First-principles data

crystal  space group  case  method  remark  result
Mg2SeTe  I-42d  (110) surface, 17.5 Å film  HISS  -  calculated band gap 3.71 eV
Cd3InAlO6  R3m  neutral Cd vacancy (site 3 of 3), 33-atom cell, from the pure elements  DFT-PBEsol  -  E_f 5.05 eV
Mg14NiSn  Amm2  neutral Mg vacancy (site 2 of 7), 32-atom cell  BLYP  -  average DOS within approximately ±0.4 eV of the Fermi level 0.408 states/eV per atom
CsLiMgS2  C2/m  P substituting for S (5-fold site), 1 in 12  GW (G0W0@HSE06)  doubtful  calculated widest gap in the density of states around EF 2.520 eV
InSr5Ge2  Fmmm  lead-on-indium substitution, on 1 of 4 sublattice sites  OFR2  doubtful: it includes the strain energy of another functional's geometry  energy of substitution -0.80 eV
magnesium aluminate spinel  -  copper-on-magnesium substitution, 25% Cu doping  DD-r²SCANH  doubtful: the cells may differ in a second way, such as a distortion that only some of them made, so their differences needn't come from the stated change  calculated widest gap in the density of states around EF 6.409 eV; calculated energy gap between occupied and unoccupied states 6.409 eV
InCuAg4  P3m1  (11-20) slab, slab thickness = 5.9 Å  HSE12  doubtful  average DOS within approximately ±0.2 eV of the Fermi level 0.289 states/eV per atom
CaAuAs  -  (11-20) film, about 11 Å thick (on the ordered crystal's own axes), with Bi for the outermost As  vdW-DF3-opt2  doubtful  vacuum work function 3.87 eV